Within DD-PBE0 on HSE06 geometries, Mg at the Zr position neighboring Ta at the Zr position in monoclinic ZrO2 (#14) (charge -2, spin 1/2, about C1 symmetry, nucleus: Ta with 7 O at 2.00 to 2.25 Å, part of the defect and with the most spin) (remark: transition-metal guests' couplings missed their lab check; the orbital term is left out, and may be large; the isotropic part lacks core polarization) is found to have an axial ¹⁸¹Ta hyperfine coupling b (A∥ = a + 2b) of -62.6 MHz. Al at the Hf position neighboring Ta at the Hf position in ferroelectric orthorhombic HfO2 (charge -1, spin 1/2, about C1 symmetry, nucleus: Ta with 7 O at 1.97 to 2.33 Å, part of the defect and with the most spin) was studied in PBEsol on HSE06 geometries (remark: transition-metal guests' couplings missed their lab check; the electron may be partly the host's own; the orbital term is left out, and may be large; the isotropic part lacks core polarization), where its axial ¹⁸¹Ta hyperfine coupling b (A∥ = a + 2b) equals -70.3 MHz.